ordered Sb2S1.5Te1.5 [Cm]
functional: PBE+D3(BJ)
mean first-shell distance at the Sb site: 2.835 Å

AlB3Sb4 [C2/m]
functional: rVV10
mean first-shell distance at the Sb site: 2.356 Å